DFT results

According to harmonic transition-state theory on RPBE//rev-vdW-DF2, the reaction N2H4* → NH2NH* + H* on Ru(10-15) precovered with 1.2 dmbd per nm² (1.69 nm² cell, dmbd: 2,3-dimethylbutadiene) (remark: any barrier to entering the layer is left out) has a log10 of the reaction probability per collision from the gas (300 °C, if the layer doesn't block it) of -0.6.